DFT results

amorphous SiO₂ with 4.1 OH/nm², band of the umbrella of CH3 bonded to C (one mode per cell) at the reacting site after the step O-H* + O-Si(nPr)Cl2* → (O)2Si(nPr)Cl* + HCl (earlier: Si(nPr)Cl3 binds at O-H and loses Cl as HCl), simulation cell of 1.5 nm² by PBEsol (remark: such values missed their lab check in r2SCAN+rVV10; one small patch, and a learned potential made the glass; the product may have lower forms) => wave number (harmonic) 1339 1/cm